Within r²SCAN+rVV10, Sr2CaLaS4 [No. 10] is found to have an average Bader volume of Sr of 18.6 Å³, an average Bader volume of Ca of 13.8 Å³, an average Bader volume of La of 22.1 Å³ and an average Bader volume of S of 32.7 Å³.